crystal & case & theory & remark & result \\
\hline
Ti(0001) with a terrace Br density of 3.4 per nm² & etch step *TiBr2 + *Br → TiBr3(g) (the Ti is an adatom, and takes Br from the terrace), 1.19 nm² surface cell & RPBE//r2SCAN+rVV10 & not checked against measurements; its electronic state is in doubt; r2SCAN+rVV10's magnetism here may be an artefact; the open-shell product is less sure & ΔE_rxn including desorption of the products 3.47 eV; energy change on desorption of the gaseous product 3.42 eV \\
Zr(C2H4)I3(ads) → ZrI3(ads) + C2H4(ads) on Al-terminated ZrAl3-type ZrAl3(110) & - & optB88-vdW//rev-vdW-DF2 & this method puts whole depositions too far uphill & ΔE_rxn (species adsorbed separately) 0.32 eV \\
decomposition of surface-bound HCOOH to surface-bound HCOO and H on Mo(110) with 1.7 coadsorbed (CH3)3CN per nm² & surface cell area 1.75 nm² & rev-vdW-DF2 & not checked against measurements & ΔE_rxn (species adsorbed separately) -1.28 eV \\
clean (1-102) face of α-phase Al2O3 & etch step SF4(g) → F (on 1 Al) + SF3 (on 1 O) (SF4 breaking its S-F bond), 1.22 nm² surface cell & HSE06-D3(BJ)//r2SCAN+rVV10 & not checked against measurements & product energy relative to the separated reactants -1.70 eV \\
the reaction CH2CCH2* → CH2CCH* + H* on Co(0001) & - & rev-vdW-DF2 & not checked against measurements; the program warned about an electronic state & ΔE_rxn (species adsorbed separately) -0.73 eV \\
the reaction RuCl(CO)3* → Ru(CO)3* + Cl* on Al/Ru-terminated RuAl(110) & - & r2SCAN+rVV10//rev-vdW-DF2 & this method puts whole depositions too far uphill; the slab's lower magnetic state isn't used & ΔE_rxn (species adsorbed separately) 0.18 eV \\
the reaction HCO* → CH* + O* on Ni-terminated δ-Ni2Si(100) (axes b < a < c) precovered with 15.3 Si per nm² & 1.05 nm² cell & RPBE//rev-vdW-DF2 & not checked against measurements & ΔE_rxn (species adsorbed separately) -1.80 eV \\
otherwise H-passivated Ge(001)-2×1 surface & reaction SbH3(g) → SbH2* + H* (dissociative adsorption; SbH2 goes to the Sn atom and H to the Ge atom) at the two atoms of one dimer (bare Ge and bare Sn), 2.56 nm² surface cell & HSE06-D3(BJ)//r2SCAN+rVV10 with a ωB97M-V cluster correction & not checked against measurements; one fragment hasn't reached its own site; other bonds change too & reaction energy from separated reactants to product -1.74 eV \\
amorphous Si4O5N2 & reaction Si-N + HBr → Si-Br + H-N of one molecule with one Si-N bond, at one 1.62 Å bond picked for a low transition state, with the attacked Si bonded to 4 N, and the leaving N to 2 Si at an angle of 142° to the bond & r2SCAN on r2SCAN+rVV10 geometries & the same calculation in r2SCAN+rVV10 missed its lab check on reaction energies; a learned potential made the glass; the attacked bond doesn't fully break & reaction energy relative to the gas-phase molecule and the pristine glass (negative = exothermic) -0.35 eV \\
the reaction Pt(CH3C(O)CHC(CH2)O)(acac)* → Pt(acac)* + CH3C(O)CHC(CH2)O* on Pt(111) & acac: acetylacetonate & RPBE//rev-vdW-DF2 & this method puts whole depositions too far uphill & ΔE_rxn (species adsorbed separately) -0.47 eV \\
decomposition of surface-bound CH3CH2I to surface-bound CH3CHI and H on Ru(0001) with 2.9 coadsorbed CH2CHCH2 per nm² & surface cell area 1.02 nm² & r2SCAN+rVV10//rev-vdW-DF2 & not checked against measurements; an adsorbed state may be short-lived & ΔE_rxn (species adsorbed separately) 0.07 eV \\
the reaction Ta(CH3O)5(NH3)* → Ta(CH3O)5(NH2)* + H* on N-terminated ε-TaN(10-11) & - & optB88-vdW//rev-vdW-DF2 & this method puts whole depositions too far uphill & ΔE_rxn (species adsorbed separately) -0.45 eV \\
GeSe with an amorphous structure & reaction Ge-Ge + HF → Ge-F + H-Ge of one molecule with one Ge-Ge bond, at one 2.5 Å bond picked for a low product, with the attacked Ge bonded to 3 Se and 1 Ge, and the leaving Ge to 4 Ge at angles of 82°, 107° and 112° to the bond & PBE0-D3(BJ) on r2SCAN+rVV10 geometries & the same calculation in r2SCAN+rVV10 missed its lab check on reaction energies; a learned potential made the glass & reaction energy relative to the gas-phase molecule and the pristine glass (negative = exothermic) -0.10 eV \\
C(111):H diamond surface, one H per top C atom & etch step (*C)3CH + Cl(g) → (*C)3C• + HCl(g) (Cl• taking H), 0.88 nm² surface cell & rev-vdW-DF2//r2SCAN+rVV10 & not checked against measurements; without the halogen atom's spin-orbit coupling & ΔE (separated reactants → separated products) -0.15 eV \\
clean GaN(000-1)-2×2 with Ga adatoms & reaction Zn(C2H5)2(g) → ZnC2H5* + C2H5* (dissociative adsorption; ZnC2H5 goes to the N rest atom and C2H5 to the Ga adatom) at an adatom and the nearest rest atom (bare Ga and bare N), 1.05 nm² cell & RPBE//r2SCAN+rVV10 & not checked against measurements & reaction energy from separated reactants to product -2.46 eV \\
reaction HfCp2NCl* → HfCp2Cl* + N* on Hf/N-terminated HfN(100) & - & optB88-vdW//rev-vdW-DF2 & this method puts whole depositions too far uphill & ΔE_rxn (species adsorbed separately) 1.76 eV \\
ZrO2(-111) (monoclinic, fluorinated surface, 18.0 F/nm²) & ligand transfer F* + AlCl(CH3)2 → Cl* + AlF(CH3)2, which hands Cl to a top Zr atom (originally bonded to 5 F and 3 O; already with 1 Cl in place of as many F), 1.33 nm² surface cell & HSE06-D3(BJ)//r2SCAN+rVV10 & not checked against measurements; the ligand ends on another atom; the starting surface has a lower form; the surface is metastable, as it has a lower form & ΔE (separated reactants → separated products) -0.03 eV; energy change on desorption of the gaseous product 0.96 eV \\
a-C:H with 36 at.% H (modeled as C96H54) & reaction C=C + NH3 → C(NH2)-CH of one molecule with one C=C bond, typical 1.32 Å C=C double bond, with 3 C on the attacked C and 3 C on the other C at 116° and 126° to it & rev-vdW-DF2 on r2SCAN+rVV10 geometries & the same calculation in r2SCAN+rVV10 missed its lab check on reaction energies; the glass is a bond-switching model & reaction energy relative to the gas-phase molecule and the pristine glass (negative = exothermic) 1.34 eV \\
reaction cod* → cyclo[CCH2CH2CHCHCH2CH2CH]* + H* on Ir(100) & cod: 1,5-cyclooctadiene & rev-vdW-DF2 & not checked against measurements & ΔE_rxn (species adsorbed separately) -0.25 eV \\
cyclo[CCHCH2CH2CHCHCHCH]* → cyclo[CCHCH2CHCHCHCHCH]* + H* on Al/Cu-terminated θ-CuAl2(101) & - & optB88-vdW//rev-vdW-DF2 & not checked against measurements & ΔE_rxn (species adsorbed separately) 0.24 eV \\
H-transfer step from adsorbed CH3CH to the Rh(100) surface, CH3CH* → CH3C* + H* & - & r2SCAN+rVV10//rev-vdW-DF2 & not checked against measurements & ΔE_rxn (species adsorbed separately) -0.86 eV \\
a-Si:H supercell of composition H12Si108 (hydrogen atomic fraction 10%) & reaction Si-Si + HCl → Si-Cl + H-Si of one molecule with one Si-Si bond, typical single bond, r = 2.29 Å, attacked Si (1 H, 3 Si), leaving Si (4 Si, at 103°, 113° and 123° to the bond) & r2SCAN on r2SCAN+rVV10 geometries & the same calculation in r2SCAN+rVV10 missed its lab check on reaction energies; a learned potential made the glass; other bonds change too; some cells of the glass have a lower form; the attacked bond doesn't fully break & reaction energy relative to the gas-phase molecule and the pristine glass (negative = exothermic) 0.98 eV \\
the reaction NH* → H* + N* on Al-terminated NiAl(100) & - & RPBE//rev-vdW-DF2 & not checked against measurements & ΔE_rxn (species adsorbed separately) -0.13 eV \\
amorphous As2Se3 & reaction Se-Se + HCl → Se-Cl + H-Se of one molecule with one Se-Se bond, at one 2.36 Å bond picked for a low transition state, with the attacked Se bonded to 1 Se and 1 As, and the leaving Se to 1 Se and 1 As at an angle of 99° to the bond & rev-vdW-DF2 on r2SCAN+rVV10 geometries & the same calculation in r2SCAN+rVV10 missed its lab check on reaction energies; a learned potential made the glass & reaction energy relative to the gas-phase molecule and the pristine glass (negative = exothermic) 0.44 eV \\
amorphous Si3N4 slab bearing 4.3 NH2 and 4.3 NH per square nanometer of surface & etch step (*N)2(*NH)SiF + HF(g) + NH3(g) → (*N)2SiF2 + *NH2 + NH3(g) (HF breaking the Si-N back bond (to *NH), with NH3 as the proton's relay), site: Si, initial bonds: F 1.61 Å, N 1.70 Å, N 1.78 Å, N 1.82 Å, bond broken: 1.70 Å, cell area: 1.16 nm² & r2SCAN+rVV10 & not checked against measurements; its edge-sharing tetrahedra may be unusually reactive; one patch of a glass that a learned potential made; one site of one small amorphous model; other bonds change too; the surface is metastable, as it has a lower form & ΔE_rxn with reactants and products at infinite separation 1.15 eV; E(adsorbed products) − E(separated reactants) 1.01 eV; E_des of the gaseous product 0.14 eV \\
Ge(111) with one H on each top Ge atom & etch step (*Ge)GeH3 + H(g) → *Ge• + GeH4(g) (H• breaking the last Ge-Ge back bond), 1.25 nm² surface cell & rev-vdW-DF2//r2SCAN+rVV10 & not checked against measurements & ΔE (separated reactants → separated products) -1.20 eV; reaction energy to the adsorbed products, referenced to the separated reactants, excluding desorption -1.37 eV; energy change on desorption of the gaseous product 0.17 eV \\
OH-terminated anatase TiO2(001) with 4.7 terminal OH groups per nm² & reaction O-H* + Sn(NMe2)4 → O-Sn(NMe2)3* + HNMe2 (first ligand exchange), 1.28 nm² surface cell & ωB97M-V//r2SCAN+rVV10 & not checked against measurements; other bonds change too & energy of the separated products relative to the separated reactants -1.68 eV; reaction energy to the adsorbed product state, referenced to the separated reactants, before desorption -2.16 eV; ΔE_des of the gaseous product 0.47 eV \\
clean (001) surface of AlAs in the c(4×4)β structure & reaction Ga(C2H5)3(g) → Ga(C2H5)2* + C2H5* (dissociative adsorption) at the two atoms of one dimer (bare As and bare As), middle dimer of the dimer group, 1.28 nm² slab cell & r2SCAN+rVV10 & not checked against measurements; other bonds change too & reaction energy from separated reactants to product -0.18 eV \\
dissociation of adsorbed SiH3Cl into SiH2Cl* and H* on Si-terminated MoSi2(112) (tetragonal phase) bearing 2.4 (CH3)3CN per nm² & surface cell area 1.65 nm² & rev-vdW-DF2 & not checked against measurements & ΔE_rxn (species adsorbed separately) -0.85 eV \\
carbon-doped oxide (SiCOH) with one CH3 per Si (amorphous Si22C22O33H66 model) & reaction Si-O + CH3OH → Si-OCH3 + H-O of one molecule with one Si-O bond, one site picked for a low-lying TS, d(Si–O) = 1.64 Å, ∠Si–O–Si = 127°, attacked Si bound to 3 O + 1 C, leaving O to 2 Si & r2SCAN+rVV10 & this method missed its lab check on reaction energies; the glass is a bond-switching model & reaction energy relative to the gas-phase molecule and the pristine glass (negative = exothermic) -0.25 eV \\
reaction AlH(dmap)* → Al(dmap)* + H* on Al/Cu-terminated η2-CuAl(001) (axes b < c < a) & dmap: 1-dimethylamino-2-propoxide & r2SCAN+rVV10//rev-vdW-DF2 & this method puts whole depositions too far uphill & ΔE_rxn (species adsorbed separately) 0.36 eV \\
borophosphosilicate glass with three B and two P to 14 Si (modelled as Si28B6P4O75) & reaction P-O + HCl → P-Cl + H-O of one molecule with one P-O bond, at one 1.57 Å bond picked for a low transition state, with the attacked P bonded to 4 O, and the leaving O to 1 P and 1 Si at an angle of 151° to the bond & PBE0-D3(BJ) on r2SCAN+rVV10 geometries & the same calculation in r2SCAN+rVV10 missed its lab check on reaction energies; the glass is a bond-switching model & reaction energy relative to the gas-phase molecule and the pristine glass (negative = exothermic) -0.11 eV \\